First-principles data

When Li on Zn's site in Zn2Sn2AsP3 in C2 is calculated with DD-RSH-CAM, the (0/-) thermodynamic transition level above the valence band edge is 0.02 eV and the (0/-) thermodynamic transition level below the conduction band edge is 1.44 eV.

We ran HSE06 on interstitial H in Mg2TiO4 in P4122 and found that its (+/0) thermodynamic transition level above the valence band edge is 4.20 eV, its (+/0) thermodynamic transition level below the conduction band edge is 1.03 eV, its (0/-) thermodynamic transition level above the valence band edge is 5.15 eV and its (0/-) thermodynamic transition level below the conduction band edge is 0.08 eV.

We ran HSE06 on interstitial Hf in Ca2Hf7O16 in R-3, #148 and found that its (+/0) thermodynamic transition level above the valence band edge is 4.44 eV and its (+/0) thermodynamic transition level below the conduction band edge is 1.53 eV.

When a Ni atom occupying an As lattice site in alpha-As2Te3 in C2/m, #12 (atomic position 4i: 0.29, 0, 0.86) is calculated with r²SCAN+rVV10 with HSE06 band edges, the (+/0) thermodynamic transition level above the valence band edge is 0.29 eV, the (+/0) thermodynamic transition level below the conduction band edge is 0.47 eV, the (0/-) thermodynamic transition level above the valence band edge is 0.42 eV and the (0/-) thermodynamic transition level below the conduction band edge is 0.34 eV.

When a Li atom occupying a Ca lattice site in CaP2SrZn in Cmc21, #36 is calculated with r²SCAN with HSE06 band edges, the (0/-) thermodynamic transition level above the valence band edge is 0.02 eV and the (0/-) thermodynamic transition level below the conduction band edge is 0.98 eV.

When a Zr atom occupying a Ho lattice site in huntite-type Al3B4HoO12 is calculated with r²SCAN with HSE06 band edges (remark: 4f levels left out), the (2-/3-) thermodynamic transition level above the valence band edge is 7.35 eV and the (2-/3-) thermodynamic transition level below the conduction band edge is 0.17 eV.

We ran HSE06 on a N vacancy in Al5C3N in P63/mmc, #194 (remark: further charges may be stable) and found that its (+/0) thermodynamic transition level above the valence band edge is 2.30 eV and its (+/0) thermodynamic transition level below the conduction band edge is 0.02 eV.

When a pair made of a F atom occupying an O lattice site and a Mg atom occupying a Si lattice site in quartz (O2Si) in P3221, #154 is calculated with PBE0 (remark: F_O–Mg_Si(-3) may not be converged; at or just beyond a band edge in HSE06), the (-/3-) thermodynamic transition level above the valence band edge is 8.20 eV and the (-/3-) thermodynamic transition level below the conduction band edge is 0.35 eV.

We ran DD-RSH-CAM on a Br atom occupying a Se lattice site in Se2Si in I-42d, #122 and found that its (+/0) thermodynamic transition level above the valence band edge is 2.28 eV, its (+/0) thermodynamic transition level below the conduction band edge is 1.41 eV, its (0/-) thermodynamic transition level above the valence band edge is 2.46 eV and its (0/-) thermodynamic transition level below the conduction band edge is 1.24 eV.

When a B atom occupying a Sn lattice site in Ga4Sb2SeSn in I-42m, #121 is calculated with HSE06, the (0/-) thermodynamic transition level above the valence band edge is 0.02 eV and the (0/-) thermodynamic transition level below the conduction band edge is 0.65 eV.

We ran r²SCAN with HSE06 band edges on a S vacancy in CaGa2S4 in Fddd, #70 (Wyckoff site 32h, x = 0.0, y = 0.25, z = 0.67) (remark: further charges may be stable) and found that its (2+/0) thermodynamic transition level above the valence band edge is 1.67 eV, its (2+/0) thermodynamic transition level below the conduction band edge is 2.28 eV, its (0/-) thermodynamic transition level above the valence band edge is 3.03 eV, its (0/-) thermodynamic transition level below the conduction band edge is 0.92 eV, its (-/2-) thermodynamic transition level above the valence band edge is 3.24 eV and its (-/2-) thermodynamic transition level below the conduction band edge is 0.71 eV.

We ran r²SCAN with HSE06 band edges on a Ti atom occupying a Si lattice site in HfO4Si in I41/amd, #141 (remark: further charges may be stable) and found that its (0/-) thermodynamic transition level above the valence band edge is 5.71 eV, its (0/-) thermodynamic transition level below the conduction band edge is 1.53 eV, its (-/2-) thermodynamic transition level above the valence band edge is 6.82 eV and its (-/2-) thermodynamic transition level below the conduction band edge is 0.42 eV.

We ran HSE06 on a Mg atom occupying an In lattice site in As4HgIn4Se in R3m, #160 (position 3a, x/a = 0, y/b = 0, z/c = 0.6) and found that its (0/-) thermodynamic transition level above the valence band edge is 0.03 eV and its (0/-) thermodynamic transition level below the conduction band edge is 0.27 eV.

When Cl on O's site next to Ga on Zr's site in monoclinic ZrO2 in P21/c is calculated with r2SCAN, the (0/2-) thermodynamic transition level above the valence band edge is 4.20 eV.

When interstitial Ba in Ba4Ga2O7 in P21/c, #14 is calculated with HSE06 (remark: further charges may be stable), the (2+/0) thermodynamic transition level above the valence band edge is 4.02 eV and the (2+/0) thermodynamic transition level below the conduction band edge is 1.02 eV.

We ran PBE0 on Lu on Hf's site next to Y on Hf's site in monoclinic HfO2 in P21/c (remark: the host may rearrange around Lu_Hf–Y_Hf(+1)) and found that its (+/0) thermodynamic transition level above the valence band edge is 0.68 eV.